Calculations on a film, in (100) orientation, of Cd2HgTe3 (~14 Å thick ({11-20} of the parent hexagonal lattice), outermost Te replaced by S) with DFT-PBEsol yield an average nearest-neighbor distance of 2.647 Å, a thickness t measured between outermost atomic centres of 10.98 Å and a shortest interatomic distance between a substituted site and the remainder of the film of 2.459 Å.
With DFT-HSE06, we obtain for a (0 0 1)-oriented surface of Hf3N4 (#12) (5.4 Å thick film) an average nearest-neighbor distance of 2.060 Å, a slab thickness between the outermost nuclei of 3.603 Å and a separation of the closest pair of atoms of 2.014 Å.
Calculations on the (010) surface of CdHg2Se3 (Cc) (13.0 Å film) with DFT-r2SCAN yield an average nearest-neighbor distance of 2.609 Å, a slab thickness between the outermost nuclei of 11.36 Å and a separation of the closest pair of atoms of 2.587 Å.
With DFT-r2SCAN, we obtain for the (11-20) surface of VTlF2 (R-3m) (8.2 Å film) an average nearest-neighbor distance of 2.328 Å, a slab thickness between the outermost nuclei of 6.464 Å and a separation of the closest pair of atoms of 1.994 Å.
With DFT-r2SCAN, we obtain for the (010) surface of Cu3BiS4 (Pmn21) (13.0 Å film) an average nearest-neighbor distance of 2.284 Å, a slab thickness between the outermost nuclei of 11.51 Å and a separation of the closest pair of atoms of 2.175 Å.
Calculations on the (10-10) surface of YSc2Pd4In (R-3m) (6.7 Å film) with DFT-r2SCAN yield an average nearest-neighbor distance of 2.722 Å, a slab thickness between the outermost nuclei of 5.698 Å and a separation of the closest pair of atoms of 2.601 Å.
Calculations on a 2D form of InGeTe3 (#162) (layer count 2) with r2SCAN+D3(BJ) yield an average nearest-neighbor distance of 2.628 Å, a thickness t measured between outermost atomic centres of 11.02 Å and an average spacing between neighboring layers of 7.218 Å.
Calculations on a film, in (10-10) orientation, of Ca2YGa6 (~13 Å thick ({11-20} of the parent hexagonal lattice), outermost Ca replaced by Sr) with DFT-PBEsol yield an average nearest-neighbor distance of 2.724 Å, a thickness t measured between outermost atomic centres of 11.63 Å and a shortest interatomic distance between a substituted site and the remainder of the film of 3.172 Å.